Simulation summary

Task: estimate the DFT (r2SCAN) result for interstitial tungsten (Wᵢ) in wurtzite gallium(III) nitride (space group #186) (in its lowest form at each charge) (remark: not checked against measurements).
Answer: lowest principal elastic dipole moment at charge +3 and E_F = E_v (positive sign: defect expands the lattice) 18.3 eV, intermediate principal component of the defect elastic dipole in charge state +3, Fermi energy at the valence-band maximum, positive for a defect that expands the host 31.6 eV and elastic dipole tensor, max. principal value (q = +3, E_F at VBM, > 0 for expansion) 31.7 eV

Task: estimate the optB88-vdW//r2SCAN+rVV10 result for 1,3-dimethylimidazol-2-ylidene adsorbed on bare W(110) slab (1.13 nm² cell) (remark: not checked against measurements).
Answer: molecular adsorption energy (negative if bound) -3.43 eV

Q: What does optB88-vdW//rev-vdW-DF2 give for the Rh(CH₂CHCH)(CO)₂* fragmentation step giving Rh(CO)₂* + CH₂CHCH* on an Rh(211) slab (remark: the same calculation in rev-vdW-DF2 missed its lab check)?
A: The activation energy from the adsorbed reactant is 0.37 eV.

Task: estimate the PBE0-D3(BJ)/SMD//B3LYP-D4 result for the aqueous cleavage of the Si-Si bond of Si(SiH3)(PH2)(OH)-SiH3 (a cluster model of silicon with phosphorus) by water (3 further explicit waters, in pure water, associative path) (remark: this method missed its lab check).
Answer: Gibbs free energy of activation ΔG‡ at 25 °C for the greatest climb from the reactants or any previously reached minimum 105.1 kJ mol⁻¹ and log₁₀(k_TST/s⁻¹) per bond (pure H₂O, 25 °C) -5.6

Task: estimate the DD-RSH-CAM result for bismuth at the arsenic position (Bi_As) in zincblende indium(III) arsenide (remark: a further charge may be stable; this method missed its lab check).
Answer: only stable charge state 0.00 e

Q: What does ωB97M-V/SMD//B3LYP-D4 with no outer waters give for [MnCl₃(H₂O)₂]⁻ dissolved in water (trigonal bipyramidal, sextet)?
A: The minimum manganese–chlorine Wiberg bond index is 0.30, the Mn–Cl Wiberg bond index (highest value) is 0.32 and the Mn–O(water) Wiberg bond order is 0.12.

Q: What does DFT (r2SCAN) give for an In atom (neighbours O at 2.10, 2.11, 2.12 and 2.19 Å; nearest metal In at 2.94 Å; 2.21 Å from the defect) at an O vacancy holding one H (charge 0; as H on metal; the missing O was bonded to 3 In and 1 Ga; nearest metals In at 2.0 Å, Ga at 2.1 Å, In at 2.2 Å, In at 2.3 Å and Zn at 3.2 Å) in amorphous 3:1:2 indium-gallium-zinc oxide (remark: a learned potential made the glass; it may ionize in a larger cell; this form is never the stable one in HSE06)?
A: The s-like net spin within the atom's PAW radius is 0.062 electrons, the p-projected spin density integrated over the atomic PAW sphere is 0.053 electrons and the atomic d spin population ρ_d within the PAW radius is 0.013 electrons.

Q: What does HSE06-D3(BJ)//r2SCAN+rVV10 give for the reaction O-Ru(EtCp)* + O3 → O-Ru(EtCpO3)* (oxidant's insertion; following O-H* + Ru(EtCp)(dmpd) → O-Ru(EtCp)* + Hdmpd; the grafted Ru is bonded to one O and one OH of the surface; dmpd = 2,4-dimethylpentadienyl) on SiO₂(101) surface (α-cristobalite) bearing 4.9 OH/nm² as single silanols (1.63 nm² cell) (remark: not checked against measurements; its electronic state is in doubt; the surface has already gained unpaired spins)?
A: The binding energy before reaction (negative if bound) is -1.03 eV.

Task: estimate the LAK on r2SCAN geometries result for an O atom (bonded to 4 Ga; 2.31 Å from the defect) at interstitial H (charge -1; as H on metal; nearest metals Ga at 1.7 Å, Ga at 1.8 Å, Ga at 2.3 Å, Ga at 2.8 Å and In at 3.3 Å) in amorphous In-Ga-O with In:Ga = 1:5 (remark: such values missed their lab check; a learned potential made the glass; usually not the lowest form at this charge).
Answer: ¹⁷O QCC (C_Q) -2.99 MHz

Q: What does PBE0-D3(BJ)//ωB97X-D3(BJ) give for the removal of CH₃ from gaseous NiPr to leave CH₃CHN (parent molecule: isopropylnitrene) (remark: not checked against measurements)?
A: The energy required to break the bond at T = 0 K is 0.94 eV.

Task: estimate the rev-vdW-DF2 result for Hf/N-terminated HfN(100) with adsorbed Hf(HBr)(NH)Br₃ (remark: this method missed its lab check; the program warned about an electronic state).
Answer: E_f (vs. Hf(s), HBr(g), NH₃(g), H₂(g)) -9.54 eV

Task: estimate the r2SCAN ΔSCF result for an In atom (with a share of the trapped electrons; neighbours O at 2.06, 2.18 and 2.19 Å; nearest metal Zn at 2.63 Å; 1.86 Å from the defect) at an O vacancy (charge 0; the missing O was bonded to 1 In and 3 Zn; nearest metals Zn at 1.8 Å, In at 1.9 Å, Zn at 2.3 Å and Zn at 2.7 Å) in amorphous InGaZnO4 of low density (5.24 g/cm³) (remark: not checked against measurements; a learned potential made the glass).
Answer: In 3d chemical shift in binding energy, referenced to the average of all In sites in the defect-free film -0.51 eV

Task: estimate the DFT (r2SCAN) result for Pca2_1 ZrO₂:(Y,Ce) with 12.5% Y and 6.25% Ce on the cation sublattice and 3.12% charge-compensating V_O on the O sublattice (stress-free, one quasi-random Zr26Y4Ce2O62 cell) (remark: not checked against measurements; the polar phase is strongly distorted).
Answer: K_VRH 190 GPa and isotropic aggregate shear modulus, (G_V + G_R)/2 84 GPa

Q: What does DFT (r2SCAN) give for the fcc Rh(111)–C11b WSi₂(110) contact (listed from the bottom up, matched at 3:1 surface cells, strained by up to 1.7%, close-packed rows parallel) (remark: an idealized interface)?
A: The interlayer spacing between the lower Rh and the upper WSi₂ is 2.12 Å, the minimum Rh-Si interatomic distance, lower Rh to upper WSi₂ is 2.33 Å and the minimum Rh-W interatomic distance, lower Rh to upper WSi₂ is 2.65 Å.

Task: estimate the DFT (r2SCAN) result for Al-doped InGaZnO₄ (R3m, 6.25% of Zn sites, 7.7×10²⁰ cm⁻³) (crystal with Ga and Zn in separate layers, periodic array of neutral dopants, at the undoped r2SCAN lattice, no spin-orbit coupling) (remark: not checked against measurements).
Answer: Fermi energy E_F above the conduction-band minimum (CBM) 0.995 eV

Q: What does LAK on r2SCAN geometries give for a Zn atom (bonded to 4 O; 3.78 Å from the defect) at an O vacancy holding one H (charge -1; as H on metal; the missing O was bonded to 1 In, 2 Ga and 1 Zn; nearest metals Ga at 1.6 Å, In at 1.8 Å, Ga at 2.1 Å, Zn at 2.6 Å and Zn at 3.6 Å) in amorphous 1:2:1 indium-gallium-zinc oxide (remark: such values missed their lab check; a learned potential made the glass; metals trap two of the electrons, and in HSE06 such forms are almost never as stable as charge +1)?
A: The ⁶⁷Zn C_Q is -23.2 MHz.